With rev-vdW-DF2, we obtain for Sn in place of one Mo atom 2.5 Å below the Mo(111) surface a h_Sn above the clean-surface top atomic plane of -2.46 angstrom, an off-site displacement of Sn of 0.01 angstrom, a closest tin–molybdenum contact distance of 2.69 angstrom, a Bader charge on Sn of -0.06 e and a largest atomic displacement in the host lattice of 0.22 angstrom. Calculations on Sn in place of one Al atom 2.3 Å below the Al-terminated θ-CuAl2(001) surface with rev-vdW-DF2 yield a h_Sn above the clean-surface top atomic plane of -2.23 angstrom, an off-site displacement of Sn of 0.11 angstrom, a closest tin–copper contact distance of 2.66 angstrom, a closest tin–aluminum contact distance of 2.77 angstrom, a Bader charge on Sn of -0.36 e and a largest atomic displacement in the host lattice of 0.23 angstrom.